First-principles data

Crystal  Case  Theory  Remark  EB(Co 2p3/2) (EF = 0, calibrated to one experimental line) [eV]
bare Co(0001)  surface Co atom (bonded to 9 Co, and to Si of the adsorbate; level with the adsorbate-free surface's top heavy atom) beside reacted SiMe3(NHSiMe3) (split into C5H16NSi2 (on Co) and CH3 (on Co)), coverage 0.68 per nm²  r²SCAN ΔSCF on r²SCAN+rVV10 geometries  its lab check passed, but had no case like this; its calibration, in a metal, may not carry over; other products may be lower; about the mean of a spin-split line  778.38